Within GGA-PBEsol, PtHg2 in P4/mmm is found to have a θ$_D$^el of 173.5 K. Experiment gives it a Debye temperature of 167 K (tetragonal, 199Hg Mössbauer recoil-free fraction).

rock-salt CdS in Fm-3m was studied in GGA-PBEsol, where its θ$_D$^el equals 310.0 K. When CdS (wurtzite, P63mc) is measured, the Debye temperature is 215 K (calorimetric, low-temperature limit).